First-principles data

Q: What does GGA-PBEsol give for a Mo2CSi(11-20) slab (P-6m2) (film thickness 7.4 Å)?
A: The surface energy is 2.68 J/m².

Task: estimate the r2SCAN+rVV10 result for the (010) surface of Mg2ZnO3 (Cmmm) (19.1 Å film).
Answer: surface energy 1.17 J/m²

Q: What does r²SCAN give for a slab cut parallel to the (11-20) plane of SnSc2N (slab thickness of about 10 Å, indexed in the ordered cell, Sc atoms nearest the surface replaced with Al)?
A: The density of states within about 0.2 eV of the Fermi level is 0.321 states/eV per atom.

Task: estimate the r2SCAN+D3(BJ) result for a free-standing 2D crystal of ruthenium diselenide (RuSe2) (C2/m) (2 ML).
Answer: mean distance to the nearest neighbour 2.435 Å, height between the outermost atoms 9.337 Å and mean spacing of the layers 5.860 Å